ReBaF6 (R-3m) was studied in r2SCAN (on a learned potential's structures, which DFT didn't relax again where its forces were small, with any size correction from that potential's own relaxations) (remark: here with no correction for the supercell's size), where its E_m (F vacancy, 3D) equals 0.38 eV.
SmF3 (Pnma) was studied in r2SCAN (on a learned potential's structures, which DFT didn't relax again where its forces were small, with any size correction from that potential's own relaxations), where its E_m (F vacancy, 3D) equals 0.26 eV.
NbNF2 (P3121) (ion: F, by: vacancy, directions: 3) was studied in PBEsol (on a learned potential's structures, which DFT didn't relax again where its forces were small, with any size correction from that potential's own relaxations) (remark: here with no correction for the supercell's size), where its E_m (F vacancy, 3D) equals 0.42 eV.